First-principles data

The reaction Ga(CH3)3(g) → Ga(CH3)2* + CH3* (dissociative adsorption) at two top atoms that face each other across a trough (bare Si and bare Si) on otherwise hydrogen-covered silicon (110) surface (1.25 nm² slab cell) was studied in r2SCAN+rVV10, where its Ga–Si distance for the bond formed in the reaction, in the product equals 2.42 angstrom and its C–Si distance for the bond formed in the reaction, in the product equals 1.90 angstrom.